Simulation summary

crystal & space group & case & method & remark & result \\
\hline
Sr-Pd-Ga compound SrPd2Ga & P63/mmc & (10-10) slab, 11.3 Å film & SOGGA & - & calculated band gap 0.00 eV \\
La-Au-Zn-Al compound LaAu4ZnAl2 & R-3m & point defect Al_Au^{×} (4-fold site), 32-atom cell & r²SCAN & - & mean outward shift of the defect site's first shell of neighbours 0.141 Å; largest shift of a host atom 0.264 Å \\
Al2Ga4AsP5 & P1 & - & PET-MAD-S 1.6+D3(BJ) (machine-learned potential) & - & longitudinal speed of sound in a polycrystal 6.151 km/s; transverse speed of sound in a polycrystal 3.540 km/s; elastic Debye temperature 427.9 K \\
ZrMoSeTe3 & P3m1 & Sb substituting for Te (site 3 of 3), 1 in 12 & optB88-vdW & - & substitution energy 1.27 eV \\
Mg-La-Sc compound Mg4La3Sc & P4/mmm & point defect Vac_La^{×} (next to 6 La and 8 Mg), 32-atom cell & r²SCAN & - & mean outward shift of the defect site's first shell of neighbours -0.148 Å; largest shift of a host atom 0.299 Å \\
strontium cadmium phosphide (Sr3Cd2P4) & C2/m & (010) slab, 8.6 Å film & PBEsol & - & calculated band gap 0.20 eV \\
Cu4CrSe4 & I-42m & W substituting for Cr, 1 in 4 & HSE06 & - & net spin moment of the cell 8 μB; largest spin moment on one atom 3.246 μB \\
Mg3CdZn4S8 & Cm & Li substituting for Mg (site 2 of 3), 1 in 6 & r²SCAN & - & lattice constant a 26.59 Å; lattice constant b 3.876 Å; lattice constant c 6.812 Å; mean distance from the doped site to its 4 nearest neighbours 2.410 Å; change in volume per atom -0.925 % \\
V-W-Mo-Pd compound V7WMo4Pd4 & I4mm & - & r²SCAN & - & energy of mixing from V2MoPd and W2MoPd in the P4/nmm structure -32.30 meV/atom \\
Sn2ZrSSe5 & Cm & nanosheet, 2 layers & rVV10 & - & cleavage energy 0.38 J/m² \\
YRh2Ga2 & Cmme & Sn substituting for Ga (4-fold site), 1 in 12 & AM05 & doubtful: it includes the strain energy of another functional's geometry & substitution energy 0.42 eV \\
PbHgZn2Te4 & Pmm2 & neutral Te interstitial, 32-atom cell & r²SCAN & - & largest shift of a host atom 1.708 Å \\